Calculated properties

formula; space group; method; density of states within about 0.4 eV of the Fermi energy [states/eV per atom]
monoclinic GePt8Si7; Pm, monoclinic; r2SCAN; 0.236